Computed values

At the r2SCAN level, a Zn atom (bonded to 4 O at 1.88 to 2.14 Å) in amorphous oxide of Ga and Zn in the atomic ratio 1:5 (non-defective cell, melt-quench realization 3) (remark: such values missed their lab check; a learned potential made the glass) shows a ⁶⁷Zn quadrupole coupling constant (C_Q) of 27.3 MHz and a quadrupolar asymmetry parameter ηQ of 0.50.
At the r2SCAN level, a Zn atom (bonded to 4 O at 1.88 to 2.12 Å) in amorphous oxide of Ga and Zn in the atomic ratio 1:1 (non-defective cell, melt-quench realization 6) (remark: such values missed their lab check; a learned potential made the glass) shows a ⁶⁷Zn quadrupole coupling constant (C_Q) of 26.2 MHz and a quadrupolar asymmetry parameter ηQ of 0.83.
According to HSE06 on r²SCAN geometries, a Zn atom (bonded to 4 O; 3.50 Å from the defect) at an O vacancy (charge +2; the missing O was bonded to 2 In and 2 Zn; nearest metals Zn at 2.2 Å, Zn at 2.7 Å, In at 2.8 Å, In at 3.0 Å and Zn at 3.1 Å) in amorphous In-Zn oxide (In:Zn = 1:2) (remark: such values missed their lab check; a learned potential made the glass) has a ⁶⁷Zn quadrupole coupling constant (C_Q) of 25.9 MHz.
According to r2SCAN, a Zn atom (neighbours O at 1.92, 1.93 and 2.04 Å; H at 1.69 Å; nearest metal In at 2.76 Å; 1.69 Å from the defect) at an O vacancy holding one H (charge +1; as H on metal; the missing O was bonded to 1 In, 1 Ga and 1 Zn; nearest metals Zn at 1.9 Å, In at 2.2 Å, In at 3.0 Å, Zn at 3.1 Å and Zn at 3.1 Å) in amorphous In-Ga-Zn oxide (In:Ga:Zn = 2:1:3) (remark: such values missed their lab check; a learned potential made the glass; includes a lasting rearrangement of the glass) has a ⁶⁷Zn quadrupole coupling constant (C_Q) of 15.5 MHz and a quadrupolar asymmetry parameter ηQ of 0.72.
At the LAK on r²SCAN geometries level, a Zn atom (bonded to 4 O; 3.71 Å from the defect) at an O vacancy (charge +2; the missing O was bonded to 1 In and 3 Zn; nearest metals Zn at 2.2 Å, In at 2.3 Å, Zn at 2.3 Å, Zn at 2.5 Å and Zn at 3.3 Å) in amorphous oxide of In and Zn in the atomic ratio 1:5 (remark: such values missed their lab check; a learned potential made the glass) shows a ⁶⁷Zn quadrupole coupling constant (C_Q) of 11.2 MHz.
According to r2SCAN, a Zn atom (bonded to 4 O; 2.94 Å from the defect) at an O vacancy holding two H (charge +2; as one H on metal and a hydroxyl; the missing O was bonded to 1 Ga and 3 Zn; nearest metals Zn at 1.7 Å, Zn at 2.0 Å, Zn at 2.9 Å, Ga at 3.0 Å and Zn at 3.1 Å) in amorphous oxide of Ga and Zn in the atomic ratio 1:2 (remark: such values missed their lab check; a learned potential made the glass; includes a lasting rearrangement of the glass) has a ⁶⁷Zn quadrupole coupling constant (C_Q) of 20.1 MHz and a quadrupolar asymmetry parameter ηQ of 0.57.
According to r2SCAN, a Zn atom (bonded to 4 O at 1.93 to 2.02 Å) (the lower in coupling of 2 such) in amorphous In-Ga-Zn oxide (In:Ga:Zn = 1:3:6) (defect-free, quenched sample 5) (remark: such values missed their lab check; a learned potential made the glass; the sign means little, as η is near 1) has a ⁶⁷Zn quadrupole coupling constant (C_Q) of -9.9 MHz and a quadrupolar asymmetry parameter ηQ of 0.90.
According to r2SCAN, a Zn atom (bonded to 4 O; 3.86 Å from the defect) at an O vacancy holding one H (charge -1; as H on metal; the missing O was bonded to 1 In and 3 Zn; nearest metals Zn at 1.9 Å, Zn at 2.0 Å, Zn at 2.1 Å, In at 2.2 Å and Zn at 3.1 Å) in amorphous oxide of In and Zn in the atomic ratio 1:3 (remark: such values missed their lab check; a learned potential made the glass; it may ionize in a larger cell; metals trap two of the electrons, and in HSE06 such forms are almost never as stable as charge +1) has a ⁶⁷Zn quadrupole coupling constant (C_Q) of 20.0 MHz and a quadrupolar asymmetry parameter ηQ of 0.68.
At the HSE06 on r²SCAN geometries level, a Zn atom (bonded to 4 O at 1.90 to 2.05 Å) in amorphous In-Zn oxide (In:Zn = 2:1) (defect-free, quenched sample 7) (remark: such values missed their lab check; a learned potential made the glass) shows a ⁶⁷Zn quadrupole coupling constant (C_Q) of 34.4 MHz.